Simulation summary

Formula & System & Method & Remark & Result \\
\hline
the reaction AlH* → Al* + H* on Al/Cu-terminated η2-CuAl(001) (axes b < c < a) & - & harmonic transition-state theory on RPBE//rev-vdW-DF2 & - & log10 of the forward rate constant in s⁻¹ (200 °C) 6.3; log10 of the forward rate constant in s⁻¹ (300 °C) 7.5; log10 of the forward rate constant in s⁻¹ (400 °C) 8.3; log10 of the backward rate constant in s⁻¹ (300 °C, per site at unit coverages) 8.6 \\
cleavage of Si2H6* to 2 SiH3* on Si-terminated tetragonal MoSi2(112) at 6.5 nm⁻² Br precoverage & 1.24 nm² surface supercell & harmonic transition-state theory on r2SCAN+rVV10//rev-vdW-DF2 & the same calculation in rev-vdW-DF2 missed its lab check on clean surfaces' barriers; the surface itself rearranges; the layer has a lower arrangement that the search missed; DFT didn't follow the whole path & log10 of the forward rate constant in s⁻¹ (200 °C) -7.8; log10 of the forward rate constant in s⁻¹ (300 °C) -4.6; log10 of the forward rate constant in s⁻¹ (400 °C) -2.3 \\